According to r2SCAN, the recoil ejection of Al from the surface of initially bare Al(110), then modified (added Br: 6.7 per nm²) (kick along the outward normal to the Al atom, which has 7 Al-Al and 2 Al-Br bonds to the surface and lies 2.24 Å below the highest atom, 0.90 nm² cell at 0 K) has a mean length of its Al-Al bonds to the surface before the kick of 2.85 Å, a mean Al–Br anchoring bond length, pre-kick of 2.65 Å, a net Bader charge of the kicked aluminum atom prior to recoil of 0.60 e, an average Bader charge on the bonded Al neighbours prior to recoil of 0.14 e and an average Bader charge on the bonded Br neighbours prior to recoil of -0.79 e.